According to r2SCAN+rVV10, a free-standing ZrO₂ slab (parent phase: monoclinic P21/c, orientation: (011), cation layers: 8) (NH₃ uptake: 3 per 38 Å² per face) (remark: not checked against measurements; sensitive to the arrangement of H; the k-mesh can miss a band edge) has a depth of the bulk conduction band minimum below the mean vacuum level of the two faces of 0.29 eV. According to PBEsol + Kubo-Greenwood, site-exchange disorder in trimolybdenum silicide (Mo₃Si) (space group Pm-3n) (chemical long-range order 0.75 on a scale from 0 for random to 1 for ordered, stationary atoms, mean over directions) (remark: not checked against measurements) has a ρ_res of 97.8 micro-ohm cm. According to r2SCAN+rVV10, a shorted capacitor of polar (Pca21) Hf0.5Zr0.5O2 (001) on Ti-ended TiN(111) and under W(110) (8 cation planes thick, ordered alloy, rock-salt TiN and bcc W strained to fit the film, abrupt single-domain model, polarization counted from cubic fluorite) (remark: not checked against measurements; such voltages were far off in lab checks, mostly with the wrong sign) has an internal bias voltage at zero displacement field (top minus bottom electron barrier height) of 0.81 V. According to r2SCAN, an interstitial H atom paired with F incorporated on the O sublattice in baddeleyite-type hafnium(IV) oxide (3-fold Hf-coordinated O site, mean distance 2.08 Å, total magnetic moment 0 μB for q = 0 and 1 μB for q = -1) (remark: one charge is never the lowest (negative U); one charge would lose its carrier to a band; the host also self-traps holes; such energies were too low in their lab check) has a vertical emission energy for radiative hole capture at charge state -1 of 3.93 eV. According to scalar-relativistic Hartree-Fock, a pair of neutral Rb and Pb atoms in vacuum (zero of energy at infinitely separated atoms, lowest electronic state obtained) (remark: not checked against measurements; lacks spin-orbit coupling, which matters here) has an interaction energy at a separation of 1.1 Å of 187.5 eV, an interaction energy at a separation of 1.2 Å of 127.4 eV, an interaction energy at a separation of 1.3 Å of 88.35 eV, an interaction energy at a separation of 1.4 Å of 62.24 eV, an interaction energy at a separation of 1.5 Å of 44.35 eV and an interaction energy at a separation of 1.6 Å of 31.90 eV. At the r2SCAN+rVV10 level, Al(NMe2)3 adsorbed on bare Mo(110) (non-dissociative adsorption, θ = 0.89 nm⁻²) shows an adsorption-induced work function change of -1.58 eV. According to HSE06 ΔSCF on r2SCAN+rVV10 geometries, an N atom (in C6H18HfN3; bonded to 2 C and Hf, and to Si of the surface) of the adsorbed product of the step N-H* + Hf(NMe2)4 → N-Hf(NMe2)3* + HNMe2 on amorphous Si3N4 with 4.3 NH2 and 4.3 NH per nm² (coverage 0.86 per nm²) (remark: its lab check passed, but had no case like this; one small patch, and a learned potential made the glass; the surface is metastable, as it has a lower form; the product may have lower forms) has a N 1s binding energy (referenced to the vacuum level of the adsorbate-free surface, calibrated to one measured line) of 402.67 eV and a N 1s binding energy shift relative to the substrate peak of 1.60 eV. At the RPBE//PBE0-D3(BJ) level, the gas-phase reaction Ni(iPr-dad)2 → Ni(CH3CH(CH3)NCHCHNCHCH3)(iPr-dad) + CH3 (iPr-dad: 1,4-diisopropyl-1,4-diazabutadiene) (remark: not checked against measurements; a ground state's spin is unsure) shows a molar reaction enthalpy at 298 K of 193.5 kJ mol⁻¹. According to r2SCAN+rVV10, polar orthorhombic (Pca21) Hf0.5Zr0.5O2 with Sr on 6.25% of the cation sites and compensating vacancies on 3.12% of the O sites ((111) film at -2% biaxial strain, one quasi-random Hf15Zr15Sr2O62 cell) has a mean Bader charge on Sr atoms of 1.60 e, a mean Bader charge on Hf atoms of 2.72 e, a mean Bader charge on Zr atoms of 2.67 e and a mean Bader charge on O atoms of -1.36 e. At the ωB97M-V/SMD//B3LYP-D4 with no outer waters level, [TaF₅(OH)]- in aqueous media (octahedral structure, 2S + 1 = 1) shows a lowest Ta–F Wiberg bond index of 0.62, a Ta–F Wiberg bond index (highest value) of 0.67 and a WBI(Ta–OH) of 1.02. According to transition-state theory on PBEsol with r2SCAN+rVV10's prefactor, a single Ru adatom at a close-packed step of Ir(100) (remark: the same calculation in r2SCAN+rVV10 missed its lab check on barriers; functionals disagree on its spin) has a downhill hop rate across the step edge, per path, 25 °C of 3.5e-15 s⁻¹, a downhill hop rate across the step edge, per path, 100 °C of 9.2e-10 s⁻¹, a downhill hop rate across the step edge, per path, 250 °C of 0.0014 s⁻¹ and a downhill hop rate across the step edge, per path, 400 °C of 3.7 s⁻¹. At the ωB97M-V//ωB97X-D3(BJ) level, the gas-phase dissociative ionization e⁻ + AcOnBu → CH3CH2CH2CH2OCO⁺ + CH3 + 2 e⁻ (parent molecule: butyl acetate) shows a thermochemical threshold at 0 K of 10.83 eV. According to B2GP-PLYP-D3(BJ)//ωB97X-D3(BJ), the ionizing electron collision that splits a free MgO molecule to give O + Mg⁺ + 2e (remark: not checked against measurements) has a thermochemical threshold at 0 K of 9.77 eV. At the r2SCAN+rVV10 level, Nd-doped monoclinic HfO₂ (P21/c) with Nd on 12.5% of cation sites and charge-compensating vacancies on 3.12% of O sites (zero stress, one Hf₂₈Nd₄O₆₂ special quasirandom structure (SQS)) (remark: not checked against measurements) shows a smallest of the three pseudocubic lattice parameters of 5.162 Å, a median of the three pseudocubic lattice parameters of 5.223 Å and a longest pseudocubic lattice constant of 5.313 Å. According to r2SCAN on r2SCAN+rVV10 geometries, the reaction Si-C + NH3 → Si-NH2 + H-C of one molecule with one Si-C bond in a-SiCN:H with 21 at.% H (modeled as Si₄₆N₃₂C₂₆H₂₈) (lowest among the bonds of this kind examined) (remark: barely checked against measurements; the glass is a bond-switching model; this glass's gap and easiest reactions may be those of defects; probably about 0.2 eV too low, to judge by coupled cluster on molecules) has a relative TS energy ΔETS (w.r.t. the gas-phase reactant and guest-free glass) of 0.55 eV. At the r2SCAN + SOC level, Zr₄CuP (space group P4/mcc) (geometry optimized at the r²SCAN level) shows a ρλ along the a axis at constant λ of 21.6 ×10⁻¹⁶ Ω m², a (ρ₀λ)_c, constant mean free path of 13.0 ×10⁻¹⁶ Ω m² and a constant-mean-free-path ρλ (harmonic mean over the three principal axes) of 17.7 ×10⁻¹⁶ Ω m². According to LAK on r2SCAN geometries, an O atom (bonded to 2 Ga and 1 Zn at 1.86 to 1.99 Å) in amorphous In-Ga-Zn oxide (In:Ga:Zn = 2:1:2) (defect-free, quenched sample 1) (remark: such values missed their lab check; a learned potential made the glass; the sign means little, as η is near 1) has a ¹⁷O quadrupole coupling constant (C_Q) of 3.72 MHz. According to r2SCAN-D4//ωB97X-D3(BJ), gaseous SnF2(NH2) (name: amidodifluorotin) (remark: not checked against measurements; a structure keeps a stray imaginary mode) has an adiabatic IE of 8.94 eV. According to r2SCAN+rVV10, scandium-doped AlN, hexagonal BN-like polymorph with planarity enforced, 33.3% cation-site doping (in-plane cell vectors of the wurtzite phase's (0001) plane scaled by 0% biaxial strain, one special quasi-random Al₃₂Sc₁₆N₄₈ cell) has a volume/cation of 20.64 Å^3, a c/a ratio of 1.374 and an average biaxial film stress σf (compressive negative) of -25.7 GPa. At the ωB97X-D3(BJ) level, gaseous RhClBr⁺ (triplet, cation of: bromochlororhodium) (remark: a ground state's spin is unsure) shows a harmonic vibrational frequency of mode 1 of 3 (ascending order) of 128 cm⁻¹, a harmonic vibrational frequency of mode 2 of 3 (ascending order) of 347 cm⁻¹ and a harmonic vibrational frequency of mode 3 of 3 (ascending order) of 472 cm⁻¹. According to PBEsol, the band of the bend of SiH bonded to Cl and two Si (mixed with the wag of SiH2 bonded to two Si; the lower in wavenumber of 2 such; one mode per cell) at the reacting site before the step Cl* + H* → HCl(g) (with one atom from each of two neighbouring top atoms that aren't dimerised (SiH-Cl and SiH-H); each site atom also has an outer H) on Si(001)-(2×1) slab with the remaining surface sites passivated by hydrogen (lateral cell size 2.4 nm²) (remark: not checked against measurements) has a per-cell infrared absorption intensity for light polarized normal to the surface of 0.0 km/mol. At the rev-vdW-DF2 level, interstitial O at the coincidence interface of C54 TiSi2(001) with two sheets of graphene (one solute atom per 0.59 nm², matched at 1:4 surface cells, rotated by 0.1°, graphene strained by -2.8% and -3.4%, with a the shortest axis and c the longest) (remark: the same calculation in r2SCAN missed its lab check; an idealized interface, with no sites tried inside the graphene) shows a solute-induced change in the work of separation per solute atom in the Rice-Wang model, solute on the TiSi₂ side after fracture (negative = embrittling) of -0.20 eV. At the r2SCAN+rVV10 level, the reaction Si-O + H2O → Si-OH + H-O of one molecule with one Si-O bond in densified a-SiO₂ (at the top of the barrier, for one 1.62 Å bond picked for a low TS, first shell of attacked Si: 4 O, of leaving O: 2 Si, angle at that O: 138°) (remark: the glass is a bond-switching model) shows an imaginary frequency ν‡ with the rest of the glass network frozen of 954 cm⁻¹, a distance of the departing oxygen atom from the attacked silicon atom of 1.92 Å, an internuclear distance r between the attacked silicon and the oxygen of the attacking molecule of 1.73 Å, an O(molecule)–H(transferred) distance of 1.15 Å and a distance between the leaving-group oxygen and the transferring hydrogen of 1.28 Å. At the PBEsol on HSE06 geometries level, N incorporated on the O sublattice paired with Li incorporated on the Zn sublattice in indium gallium zinc oxide (InGaZnO₄) (space group P2/m) (Ga and Zn ordered in rows, charge -1, spin 1/2, on the O site with 2 Ga and 2 Zn at a mean 2.03 Å, about Cs symmetry, nucleus: O with 2 Ga at 1.85 to 2.09 Å, 1 Zn at 1.95 Å and 1 Li at 1.99 Å, 2.78 Å from the atom with the most spin, mean of 2 alike) shows a ¹⁷O isotropic hyperfine coupling constant of -11.0 MHz, a ¹⁷O dipolar hyperfine coupling T (A∥ = a_iso + 2T) of -6.12 MHz, an e²qQ/h for ¹⁷O of -3.00 MHz and a spin-up minus spin-down electron count in the atom's Voronoi cell of 0.036 electrons. According to r2SCAN, an O atom (bonded to 1 In, 1 Ga and 2 Zn; 2.64 Å from the defect) at an O vacancy (charge 0; the missing O was bonded to 1 In, 2 Ga and 1 Zn; nearest metals In at 1.4 Å, Ga at 1.8 Å, Zn at 2.5 Å, Ga at 2.5 Å and Ga at 3.5 Å) in amorphous multicomponent oxide with In, Ga and Zn cations in a mole ratio of 1:2:1 (remark: not checked against measurements; a learned potential made the glass; with the core hole its sign may differ) has an initial-state O 1s core-level binding energy shift relative to the O average in the defect-free film of 0.44 eV and an O 1s binding energy shift in the initial-state approximation, relative to the same atom without the defect of 0.33 eV. At the HISS level, substitutional aluminum (Al_In) near the interface in an amorphous Al₂O₃-on-In₃GaZn₂O₈ stack, both layers amorphous (a-In₃GaZn₂O₈ side of interface 1, d = 2.3 Å) (remark: one site in one model; the same calculation in HSE06 missed its lab check) shows a +2/0 trap level above the valence band edge of amorphous In₃GaZn₂O₈ of 1.53 eV. At the HISS level, fluorine substituting for oxygen in amorphous indium zinc oxide with In:Zn = 1:5 (O site, host d(O–Zn) = 2.02, 2.04, 2.05 Å and d(O–In) = 2.30 Å, EF = E_CBM, μ = ½E(F₂) and ½E(O₂)) (remark: a learned potential made the glass; not checked against measurements; one site in one model; the ion has left its site, so it's more like an interstitial near a neutral vacancy) shows an E^f (q = -1) of 0.18 eV. According to PBE0-D3(BJ)//ωB97X-D3(BJ), the gas-phase ion-pair formation e⁻ + PH2(OEt) → PH(OEt)⁺ + H⁻ + e⁻ (remark: not checked against measurements) has a thermochemical threshold at 0 K of 10.39 eV. At the HSE06 on r2SCAN geometries level, a Zn atom (neighbours O at 1.90, 2.00 and 2.00 Å; nearest metal Zn at 2.84 Å; 1.88 Å from the defect) at an O vacancy (charge +1; the missing O was bonded to 1 Ga and 3 Zn; nearest metals Zn at 1.7 Å, Zn at 1.9 Å, Zn at 2.2 Å, Zn at 2.9 Å and Ga at 2.9 Å) in amorphous multicomponent oxide with In, Ga and Zn cations in a mole ratio of 1:3:6 (remark: not checked against measurements; a learned potential made the glass; the isotropic part lacks core polarization; this form is never the stable one in HSE06) shows a ⁶⁷Zn isotropic hyperfine parameter A_iso of 109 MHz, a principal ⁶⁷Zn HFCC (smallest in magnitude) of 102 MHz, a ⁶⁷Zn hyperfine coupling Ayy (intermediate-magnitude principal value) of 104 MHz and a ⁶⁷Zn hyperfine tensor eigenvalue of greatest magnitude of 121 MHz. According to r2SCAN on r2SCAN+rVV10 geometries, an O atom (bonded to C, and to Ru of the surface; accepting an H bond from O) of intact adsorbed acetylacetone (enol) on bare Ru(0001) slab (coverage 0.99 × 10¹⁴ cm⁻²) has a ground-state q_Bader(O) of -1.15 e, a Bader atomic charge q(O) in the core-hole final state, hole charge counted of -0.73 e and a Bader electron gain ΔN of the adsorbate in response to core ionization (overestimates the transferred charge) of 0.72. At the a mean-field microkinetic model on r2SCAN+rVV10//rev-vdW-DF2 (worse than guessing on published processes) level, thermal ALD of Al3Sc on Al/Sc-terminated Al3Sc(111) from ScCp2Cl, then Al(CH3CH(CH2)CH3)3 (doses: 10 Pa for 2 s then 100 Pa for 10 s, with 5 s purges) (remark: this model missed its lab check; the model has no sink for the precursor's carbon, so any that stays limits growth; the cycles deposit an excess of the co-reactant's metal, with solid C favoured; the co-reactant alone keeps depositing its own metal) shows a net Al deposition per ALD cycle at 300 °C of 830 atoms/nm², a net Sc deposition per ALD cycle at 300 °C of 0.00 atoms/nm², a net Al deposition per ALD cycle at 400 °C of 43000 atoms/nm² and a net Sc deposition per ALD cycle at 400 °C of 0.011 atoms/nm². At the r2SCAN + Boltzmann transport level, Zr2Si (space group I4/mcm) (remark: this method missed its lab check) shows an a-axis phonon-limited resistivity at 673 K of 76.2 micro-ohm cm, a c-axis phonon-limited resistivity at 673 K of 28.1 micro-ohm cm and a phonon-limited electrical resistivity at 673 K, averaged over directions of 48.5 micro-ohm cm.